Q: What does DFT-r2SCAN give for La2Pt9In in Cmmm?
A: The imaginary part of the dielectric constant due to interband transitions at 0.5 eV is 72, the imaginary part of the dielectric constant due to interband transitions at 0.75 eV is 57, the imaginary part of the dielectric constant due to interband transitions at 1 eV is 45, the imaginary part of the dielectric constant due to interband transitions at 1.25 eV is 40, the imaginary part of the dielectric constant due to interband transitions at 1.5 eV is 31 and the imaginary part of the dielectric constant due to interband transitions at 2 eV is 26.

Q: What does DFT-r2SCAN give for Ag12Au3Ga in P4/mmm?
A: The imaginary part of the dielectric constant due to interband transitions at 0.5 eV is 103, the imaginary part of the dielectric constant due to interband transitions at 0.75 eV is 36, the imaginary part of the dielectric constant due to interband transitions at 1 eV is 16, the imaginary part of the dielectric constant due to interband transitions at 1.25 eV is 10, the imaginary part of the dielectric constant due to interband transitions at 1.5 eV is 6.4 and the imaginary part of the dielectric constant due to interband transitions at 2 eV is 4.2.

Q: What does r²SCAN+rVV10 give for La2Ir2Te in P63/mmc?
A: The imaginary part of the dielectric constant due to interband transitions at 3 eV is 18 and the imaginary part of the dielectric constant due to interband transitions at 5 eV is 8.1.

Q: What does DFT-r2SCAN give for Mg4Ag5 in P63/mcm?
A: The imaginary part of the dielectric constant due to interband transitions at 0.5 eV is 99, the imaginary part of the dielectric constant due to interband transitions at 0.75 eV is 33, the imaginary part of the dielectric constant due to interband transitions at 1 eV is 18, the imaginary part of the dielectric constant due to interband transitions at 1.25 eV is 22, the imaginary part of the dielectric constant due to interband transitions at 1.5 eV is 15 and the imaginary part of the dielectric constant due to interband transitions at 2 eV is 13.

Task: estimate the DFT-r2SCAN result for Mg3Ru3Ge2Si in P-62m.
Answer: imaginary part of the dielectric constant due to interband transitions at 3 eV 19 and imaginary part of the dielectric constant due to interband transitions at 5 eV 6.6

Task: estimate the r²SCAN+rVV10 result for Y4GeTe3 in I4/mmm.
Answer: imaginary part of the dielectric constant due to interband transitions at 0.5 eV 10, imaginary part of the dielectric constant due to interband transitions at 0.75 eV 12, imaginary part of the dielectric constant due to interband transitions at 1 eV 4.3, imaginary part of the dielectric constant due to interband transitions at 1.25 eV 3.9, imaginary part of the dielectric constant due to interband transitions at 1.5 eV 4.8 and imaginary part of the dielectric constant due to interband transitions at 2 eV 6.9

Task: estimate the DFT-r2SCAN result for ScIr2Ga in P4/mmm.
Answer: imaginary part of the dielectric constant due to interband transitions at 0.5 eV 23, imaginary part of the dielectric constant due to interband transitions at 0.75 eV 23, imaginary part of the dielectric constant due to interband transitions at 1 eV 26, imaginary part of the dielectric constant due to interband transitions at 1.25 eV 27, imaginary part of the dielectric constant due to interband transitions at 1.5 eV 23 and imaginary part of the dielectric constant due to interband transitions at 2 eV 23

Task: estimate the DFT-r2SCAN result for Ni3Cu in Pmmm.
Answer: imaginary part of the dielectric constant due to interband transitions at 3 eV 9.8 and imaginary part of the dielectric constant due to interband transitions at 5 eV 4.1

Task: estimate the DFT-r2SCAN result for Y3RhPd2 in Cmmm.
Answer: imaginary part of the dielectric constant due to interband transitions at 3 eV 6.6 and imaginary part of the dielectric constant due to interband transitions at 5 eV 9.6

Q: What does DFT-r2SCAN give for Y2IrAgAl4 in Amm2?
A: The imaginary part of the dielectric constant due to interband transitions at 0.5 eV is 42, the imaginary part of the dielectric constant due to interband transitions at 0.75 eV is 28, the imaginary part of the dielectric constant due to interband transitions at 1 eV is 21, the imaginary part of the dielectric constant due to interband transitions at 1.25 eV is 25, the imaginary part of the dielectric constant due to interband transitions at 1.5 eV is 23 and the imaginary part of the dielectric constant due to interband transitions at 2 eV is 21.

Task: estimate the DFT-r2SCAN result for ScIr3B4 in P63/m.
Answer: imaginary part of the dielectric constant due to interband transitions at 0.5 eV 28, imaginary part of the dielectric constant due to interband transitions at 0.75 eV 22, imaginary part of the dielectric constant due to interband transitions at 1 eV 14, imaginary part of the dielectric constant due to interband transitions at 1.25 eV 12, imaginary part of the dielectric constant due to interband transitions at 1.5 eV 13 and imaginary part of the dielectric constant due to interband transitions at 2 eV 23

Task: estimate the DFT-r2SCAN result for SrLaGa4 in P6/mmm.
Answer: imaginary part of the dielectric constant due to interband transitions at 0.5 eV 23, imaginary part of the dielectric constant due to interband transitions at 0.75 eV 18, imaginary part of the dielectric constant due to interband transitions at 1 eV 20, imaginary part of the dielectric constant due to interband transitions at 1.25 eV 25, imaginary part of the dielectric constant due to interband transitions at 1.5 eV 21 and imaginary part of the dielectric constant due to interband transitions at 2 eV 15

Q: What does DFT-r2SCAN give for ScTi5Ru6 in Immm?
A: The imaginary part of the dielectric constant due to interband transitions at 0.5 eV is 13, the imaginary part of the dielectric constant due to interband transitions at 0.75 eV is 15, the imaginary part of the dielectric constant due to interband transitions at 1 eV is 8.1, the imaginary part of the dielectric constant due to interband transitions at 1.25 eV is 12, the imaginary part of the dielectric constant due to interband transitions at 1.5 eV is 20 and the imaginary part of the dielectric constant due to interband transitions at 2 eV is 38.

Task: estimate the DFT-r2SCAN result for BaMgCuAs2 in I-4m2.
Answer: imaginary part of the dielectric constant due to interband transitions at 3 eV 7.8 and imaginary part of the dielectric constant due to interband transitions at 5 eV 10

Q: What does DFT-r2SCAN give for Nb5Ga3 in I4/mcm?
A: The imaginary part of the dielectric constant due to interband transitions at 0.5 eV is 87, the imaginary part of the dielectric constant due to interband transitions at 0.75 eV is 39, the imaginary part of the dielectric constant due to interband transitions at 1 eV is 38, the imaginary part of the dielectric constant due to interband transitions at 1.25 eV is 31, the imaginary part of the dielectric constant due to interband transitions at 1.5 eV is 29 and the imaginary part of the dielectric constant due to interband transitions at 2 eV is 23.

Q: What does DFT-r2SCAN give for SrSc4Zn5 in P4/mmm?
A: The imaginary part of the dielectric constant due to interband transitions at 0.5 eV is 50, the imaginary part of the dielectric constant due to interband transitions at 0.75 eV is 30, the imaginary part of the dielectric constant due to interband transitions at 1 eV is 14, the imaginary part of the dielectric constant due to interband transitions at 1.25 eV is 16, the imaginary part of the dielectric constant due to interband transitions at 1.5 eV is 19 and the imaginary part of the dielectric constant due to interband transitions at 2 eV is 16.

Q: What does DFT-r2SCAN give for Ba3ScZn4 in P4/mmm?
A: The imaginary part of the dielectric constant due to interband transitions at 0.5 eV is 63, the imaginary part of the dielectric constant due to interband transitions at 0.75 eV is 53, the imaginary part of the dielectric constant due to interband transitions at 1 eV is 28, the imaginary part of the dielectric constant due to interband transitions at 1.25 eV is 20, the imaginary part of the dielectric constant due to interband transitions at 1.5 eV is 15 and the imaginary part of the dielectric constant due to interband transitions at 2 eV is 11.

Task: estimate the DFT-r2SCAN result for La2PdAl7 in I41md.
Answer: imaginary part of the dielectric constant due to interband transitions at 3 eV 16 and imaginary part of the dielectric constant due to interband transitions at 5 eV 7.7

Task: estimate the DFT-r2SCAN result for Ti2ReOs in Fm-3m.
Answer: imaginary part of the dielectric constant due to interband transitions at 0.5 eV 7.2, imaginary part of the dielectric constant due to interband transitions at 0.75 eV 12, imaginary part of the dielectric constant due to interband transitions at 1 eV 26, imaginary part of the dielectric constant due to interband transitions at 1.25 eV 18, imaginary part of the dielectric constant due to interband transitions at 1.5 eV 10 and imaginary part of the dielectric constant due to interband transitions at 2 eV 27

Task: estimate the DFT-r2SCAN result for AuAs3 in Pmm2.
Answer: imaginary part of the dielectric constant due to interband transitions at 0.5 eV 74, imaginary part of the dielectric constant due to interband transitions at 0.75 eV 78, imaginary part of the dielectric constant due to interband transitions at 1 eV 58, imaginary part of the dielectric constant due to interband transitions at 1.25 eV 30, imaginary part of the dielectric constant due to interband transitions at 1.5 eV 21 and imaginary part of the dielectric constant due to interband transitions at 2 eV 22

Task: estimate the DFT-r2SCAN result for Zr4Ag3Au in P4mm.
Answer: imaginary part of the dielectric constant due to interband transitions at 3 eV 13 and imaginary part of the dielectric constant due to interband transitions at 5 eV 7.8

Q: What does DFT-r2SCAN give for MgZrIn6 in P4/mmm?
A: The imaginary part of the dielectric constant due to interband transitions at 0.5 eV is 131, the imaginary part of the dielectric constant due to interband transitions at 0.75 eV is 102, the imaginary part of the dielectric constant due to interband transitions at 1 eV is 63, the imaginary part of the dielectric constant due to interband transitions at 1.25 eV is 54, the imaginary part of the dielectric constant due to interband transitions at 1.5 eV is 43 and the imaginary part of the dielectric constant due to interband transitions at 2 eV is 28.

Q: What does r²SCAN+rVV10 give for Ba2InBi2 in P4/mbm?
A: The imaginary part of the dielectric constant due to interband transitions at 3 eV is 13 and the imaginary part of the dielectric constant due to interband transitions at 5 eV is 5.3.

Task: estimate the DFT-r2SCAN result for Co4Be3B in P4/mmm.
Answer: imaginary part of the dielectric constant due to interband transitions at 0.5 eV 64, imaginary part of the dielectric constant due to interband transitions at 0.75 eV 30, imaginary part of the dielectric constant due to interband transitions at 1 eV 15, imaginary part of the dielectric constant due to interband transitions at 1.25 eV 12, imaginary part of the dielectric constant due to interband transitions at 1.5 eV 12 and imaginary part of the dielectric constant due to interband transitions at 2 eV 17